Computed values

α-cristobalite silicon(IV) oxide
functional: r²SCAN
computed VBM–CBM gap: 6.34 eV
experiment: SiO2 (amorphous): band gap 8.9 eV (approximate)

Al-Sn compound Al3Sn (space group P6_3/mmc)
functional: GGA-PBEsol
bulk modulus K: 67 GPa

gold titanium sulfide (Au4TiS4) (space group I-42m)
functional: GGA-PBE
V/N: 22.2 A^3/atom

sodium bismuth oxide (NaBiO2) (space group P4mm)
functional: GGA-PBE
E_form: -1.19 eV atom⁻¹

barium lead zirconium oxide (BaPbZr2O6) (space group Amm2), ε_biax = -3% in the (100) plane
functional: GLLB-SC
CBM effective mass: 0.76 m0

Fe-Co compound Fe7Co (space group Im-3m), -2% strain applied along the [110] axis
functional: MEAM (force field)
V/N: 11.6 A^3/atom

HfZrS4 (space group P1)
functional: r2SCAN+D3(BJ)
computed VBM–CBM gap: 1.23 eV

spinel CuIr2S4
functional: SCAN
remark: doubtful: it includes the strain energy of another functional's geometry
E_form: -0.47 eV atom⁻¹